First-principles data

compound & space group & method & remark & mixing enthalpy with respect to P-3m1 AsS2 and P-3m1 PS2 [meV/atom] \\
\hline
AsP2S6 & P-31m, no. 162 & LDA & doubtful: it includes the strain energy of another functional's geometry & -14.42 \\
As2PS6 & P-31m, no. 162 & r²SCAN+rVV10 & doubtful: the cell and its end members may not have kept one structure & -31.79 \\